First-principles data

PbNb(PO4)2 (C2/m) by r²SCAN → hole mass (along b) 6.3 m_e, hole mass (at 2° from c) 34 m_e
RbCoAsCl6 (C2) by r2SCAN+U+rVV10 → hole mass (along b) 5.0 m_e, hole mass (at 10° from [10−1]) 5.9 m_e, hole mass (at 18° from [101]) 7.6 m_e
Al2CrCl8 (Pca21) by r2SCAN+U+rVV10 → hole mass (along a) 16 m_e, hole mass (along b) 22 m_e
KC6OF5·2H2O (C2/c) by r2SCAN+rVV10 → hole mass (at 4° from the normal to the bc plane) 1.8 m_e, hole mass (along b) 8.2 m_e